Calculated properties

- RbYO2 [R-3m, no. 166]: r²SCAN V/N 17.1 Å3/atom
- Sr10Ni5O19 [C2/m, no. 12]: r²SCAN (remark: the magnetic order is undecided) magnetic moment per atom 0.08 μ_B/atom
- Zn3VO5 [Pmn21]: r2SCAN+U mass per unit volume 4.61 g/cc, E_hull (compound itself excluded from the hull) 63 meV atom⁻¹
- V2SiO4 [Fd-3m, no. 227], gap: own, wavelength: 589, thickness: 500: r2SCAN+U with independent particles and r2SCAN+U's gap, where absorption reaches 1 per μm photon energy at which the absorption coefficient reaches 1 μm⁻¹ 2.45 eV
- RuSnSi2As5 [P21/c, no. 14]: r2SCAN+rVV10 mass per unit volume 5.83 g/cc, E_hull (compound itself excluded from the hull) 87 meV atom⁻¹, cohesive energy 4.05 eV per atom, DOS at EF 0.10 per eV per atom
- Co3Ge [P63/mmc, no. 194]: r²SCAN mass per unit volume 9.18 g/cc, E_hull (compound itself excluded from the hull) 117 meV atom⁻¹, cohesive energy 4.45 eV per atom, DOS at EF 0.86 per eV per atom
- Ni3PdPt2 [P4/mmm, no. 123]: r²SCAN B0 220 GPa
- YZr2Te3 [Pmmn, no. 59]: r2SCAN+rVV10 heat of formation -1.08 eV per atom